We ran PBEsol on PuCoC<sub>2</sub> (space group Amm2, orthorhombic) (+2.25% (001) biaxial strain) and found that its lowest optical phonon frequency at Γ (imaginary shown as negative) is 162.9 cm^-1.
We ran WC on SnHg<sub>3</sub>Se<sub>2</sub>Te<sub>2</sub> (space group Cmm2, orthorhombic) (remark: doubtful: it relaxed to a cell whose proportions differ from the given one's by over 8%) and found that its lowest optical phonon frequency at Γ (imaginary shown as negative) is 12.13 cm^-1.
When Ru<sub>2</sub>PtNiAl<sub>4</sub> (space group P4mm, tetragonal) is calculated with HSE06, the lowest optical phonon frequency at Γ (imaginary shown as negative) is 75.87 cm^-1.
We ran PET-OMat-S (machine-learned potential) on Pd<sub>6</sub>Cu<sub>2</sub>Zn (space group Fmmm, orthorhombic) and found that its lowest optical phonon frequency at Γ (imaginary shown as negative) is 97.25 cm^-1.